DFT results

| crystal | symmetry | case | functional | remark | result |
|---|---|---|---|---|---|
| bare Mo(110) | - | ordered monolayer of the alkyne C14H26 (R-C≡CH → RCC* + ½ H2, R = dodecyl), 4.09 molecules per nm², 2 per cell | r2SCAN+rVV10 on rev-vdW-DF2 geometries | not checked against measurements | average reaction energy per adsorbate (uncoated surface and gas as reference, negative = favourable) -4.56 eV; substrate work function before coating 4.77 eV |
| amorphous InGaZnO₄ with a low mass density of 5.24 g cm⁻³ | - | O atom (bonded to 2 In and 2 Zn at 1.97 to 2.29 Å), quenched, defect-free, sample ID 5 | HSE06 on r2SCAN geometries | such values missed their lab check; a learned potential made the glass | nuclear quadrupole coupling constant C_Q of ¹⁷O -1.97 MHz |
| chlorine-doped penta-PdS₂ monolayer, chlorine on the sulfur site, free-standing | - | - | rev-vdW-DF2 | such values missed their lab check | (+1/0) donor level above the valence band -0.51 eV; (+1/0) donor level below the conduction band 1.81 eV; vacuum-aligned ε(+1/0) -6.29 eV; (0/−1) acceptor level above the valence band 1.14 eV; (0/−1) acceptor level below the conduction band 0.16 eV; vacuum-aligned ε(0/-1) -4.64 eV |
| CeF(H₂O)₇²⁺ (aq) | - | distorted dodecahedral, doublet | ωB97M-V/SMD//B3LYP-D4 with no outer waters | - | IAO net charge q(Ce) 1.49 e; Knizia IAO charge on the ligated F atom -0.57 e; mean IAO charge of the aqua ligands 0.16 e; intrinsic atomic orbital (IAO) charge of the most positive hydrogen 0.429 e; atomic spin population of cerium 1.01 |
| the gas-phase abstraction Ru(cymene)(chd) + OH → Ru(cyclo[C(C(CH3)2)CHCHC(CH3)CHCH])(chd) + H2O | - | chd: 1,3-cyclohexadiene, cymene: p-cymene | r2SCAN-D4//ωB97X-D3(BJ) | the same calculation in ωB97M-V missed its lab check on activation energies | doublet TS enthalpy relative to isolated reactants (T = 298 K) -81.8 kJ/mol |
| Si-substituted InGaZnO₄ (R3m, 25% of the Ga sublattice, 3.1×10²¹ cm⁻³) | - | crystal with Ga and Zn in separate layers, periodic array of neutral dopants, at the undoped r2SCAN lattice, site symmetry 3m | r2SCAN | not checked against measurements | avg. NN bond length at the Si atom 1.760 Å; shortest Si nearest-neighbor distance 1.708 Å; longest Si nearest-neighbor bond length 1.856 Å; shift of Si away from its nominal lattice site 0.02 Å; average first-shell distance around the replaced atom in the undoped lattice 1.932 Å |
| diffusion of the Ni self-interstitial along the Σ11 (113)[1-10] symmetric tilt grain boundary in fluorite NiSi2 | - | - | RPBE | not checked against measurements; the defect's lowest form includes an antisite, and might come apart | migration energy along [1-10] 0.56 eV |
| Si(100)-(2×1) surface with every surface dimer terminated by one Cl per atom | - | etch step (*Si)GeCl3 + Cl(g) → *Si• + GeCl4(g) (Cl• breaking the last Ge-Si back bond, from the Ge side; once the site has reacted with 2 Cl2; Ge in place of the reacting Si atom), 1.18 nm² surface cell | transition-state theory on HSE06-D3(BJ)//r2SCAN+rVV10 with a ωB97M-V cluster correction | r2SCAN+rVV10 missed its lab check on barriers; a lower path may exist; includes the strain of a crowded layer; semilocal DFT tends to lower or remove radicals' barriers | log10 k_ads→TS (s⁻¹) at 25 °C, adsorbed state as reactant 2.6; log10 k_ads→TS (s⁻¹) at 250 °C, adsorbed state as reactant 6.8 |
| SnO2 (P42/mnm) with Hf on 3.12% of the Sn sites (8.6×10²⁰ cm⁻³) | - | periodic array of neutral dopants, at the undoped r2SCAN lattice, no spin-orbit coupling | r2SCAN | not checked against measurements | cell volume times rms matrix element of the dopant potential between conduction states separated by 0.66 Å⁻¹ and lying 1.28 eV from the band edge 62 eV Å³ |
| α-cristobalite SiO2(101) with 4.9 single silanols per nm² | - | C atom (in a molecule with no bond to the surface; bonded to 3 H and C; one of 4 alike) of intact adsorbed SiH3(NiPr2), coverage 0.61 per nm² | r2SCAN+rVV10 | - | C–H bond length 1.09 Å; d(C–C) 1.52 Å; perpendicular height above the outermost heavy atom of the adsorbate-free substrate 2.0 Å |
| HfMo₂ intermetallic | P6₃/mmc, no. 194 | r2SCAN-relaxed structure | LAK | - | ballistic conductance per unit area across the (0001) plane 0.412 ×10¹⁵ S/m²; ballistic conductance per unit area across the (10-10) plane 0.483 ×10¹⁵ S/m²; ballistic conductance per unit area across the (11-20) plane 0.487 ×10¹⁵ S/m²; ballistic conductance per unit area across the (10-11) plane 0.491 ×10¹⁵ S/m² |
| the reaction HCl* → Cl* + H* on Si-terminated CoSi2(111) | - | - | optB88-vdW//rev-vdW-DF2 | not checked against measurements | reaction energy for separately adsorbed reactants and products -1.01 eV |